DFT results

compound	symmetry	case	functional	E_vac − E_CBM [eV]
monoclinic O4SnZr(001) surface	C2/c	d_slab = 3.8 Å	HSE06	3.40